Computed values

Crystal & System & Theory & Remark & Result \\
\hline
hydroxylated monoclinic ZrO$_2$ (001) facet with 7.5 μ-OH groups per nm² & N atom (in C7H12HfNO; bonded to 2 C and Hf; accepting an H bond from O) of the adsorbed product of the step O-Hf(C5H5)(NMe2)2* + H2O → O-Hf(C5H5)(NMe2)(OH)* + HNMe2 (earlier: HfCp(NMe2)3 binds at O-H and loses NMe2 as HNMe2), adsorbed at an areal density of 0.93/nm² & r²SCAN+rVV10 & the product may have lower forms & length of the N–C bond 1.45 angstrom; length of the N–Hf bond 2.20 angstrom; H···A distance as acceptor A in O–H···A 1.71 angstrom; height above the topmost non-hydrogen atom of the adsorbate-free surface 1.8 angstrom \\
hydroxylated anatase TiO2(001), with 4.7 terminal OH per nm² & N atom (in C6H16N2Ti; bonded to 2 C and Ti; one of 2 alike) of the adsorbed product of the step O-H* + O-Ti(NEtMe)3* → (O)2Ti(NEtMe)2* + HNEtMe (earlier: Ti(NEtMe)4 binds at O-H and loses NEtMe as HNEtMe), coverage 0.78 per nm² & r²SCAN+rVV10 & the real surface's full reconstruction is left out; the product may have lower forms & length of the N–C bond 1.45 angstrom; length of the N–Ti bond 1.88 angstrom; height above the topmost non-hydrogen atom of the adsorbate-free surface 2.5 angstrom \\